DFT results

formula  symmetry  method  result
RuIrZn6  Cmcm, orthorhombic  r2SCAN  net moment 0.00 μB per atom
VW4Ge2Si(110) surface  I4/mcm, tetragonal  r2SCAN  surface energy 2.06 J/m²